r2SCAN gives a tetragonal SrNi2Ga2(100) slab (space group P4/nmm, tetragonal) (thickness t = 8.4 Å) a mean nearest-neighbour distance of 2.493 Å, a vertical distance between the film's topmost and bottommost nuclei of 6.530 Å and a shortest interatomic distance d_min of 2.295 Å.
SevenNet-l3i5 (machine-learned potential) predicts that a neutral He vacancy in CaHe2ZrF6 (space group Fm-3m) (40-atom cell, from the pure elements) has an E_form of -0.35 eV.
HISS gives a rhombohedral HgZn4SeTe4(11-20) slab (space group R3m, rhombohedral) (thickness t = 4.3 Å) a computed min. direct gap of 3.178 eV.
rev-vdW-DF2+U gives substitutional La on the vanadium site (La(V)) in scheelite-type YVO4 (1-in-4 replacement) a net μ_spin per cell of 1.997 Bohr magnetons and a maximum atom-resolved spin moment of 0.433 Bohr magnetons.
WC predicts that NbVMo6 (space group P4/mmm) has a density of states N(E) averaged over approximately E_F ± 0.4 eV of 0.561 states/eV per atom.
r2SCAN gives a rhombohedral MoNi2Si3(11-20) slab (space group R3m, rhombohedral) (thickness t = 7.5 Å) an electron work function of 4.70 eV.
r2SCAN predicts that a NbO-type WN(110) slab (thickness t = 9.6 Å) has a computed band-gap energy of 0.00 eV.
TASK gives substitutional Sb on the Se site (Sb(Se)) (site 5 of 6) in monoclinic TaW3S2Se6 (space group Pm, monoclinic) (1-in-12 replacement) a density of states N(E) averaged over approximately E_F ± 0.4 eV of 0.392 states/eV per atom.
LDA+U predicts that tetragonal TiVO4 (space group I41md, tetragonal) has a net magnetization of 0.17 μB per atom.
r2SCAN+rVV10 gives substitutional Pb on the Cu site (Pb(Cu)) in orthorhombic K2CuNbS4 (space group Fddd, orthorhombic) (1-in-4 replacement) a net μ_spin per cell of 1 Bohr magnetons and a maximum atom-resolved spin moment of 0.195 Bohr magnetons.
HSEsol gives a tetragonal Y4ScAg5(110) slab (space group P4/mmm, tetragonal) (thickness t = 9.9 Å) an electron work function of 3.34 eV.
r2SCAN predicts that a neutral O-site vacancy (V(O)) (site 1 of 7) in triclinic K2Cu3Ge5O14 (space group P-1, triclinic) (48-atom cell, chemical potentials of the pure elements) (remark: doubtful) has an E_form of 3.33 eV.
HSE06 predicts that monoclinic InB2NSb2 (space group Cm, monoclinic) (remark: doubtful: the average over energy may be far from the value at the Fermi level itself, and can even change the other way) has a density of states N(E) averaged over approximately E_F ± 0.4 eV of 0.057 states/eV per atom.
r2SCAN predicts that substitutional Sr on the Ca site (Sr(Ca)) in tetragonal Ca2PdZn4Si3 (space group P-4m2, tetragonal) (1-in-8 replacement) has a substitution energy of 0.08 eV.
rev-vdW-DF2 predicts that tetragonal Mg4HfZrPb2 (space group P4/mmm, tetragonal) has a computed band-gap energy of 0.00 eV.
HSE06 predicts that triclinic NiCu6 (space group P-1, triclinic) has a computed band-gap energy of 0.00 eV.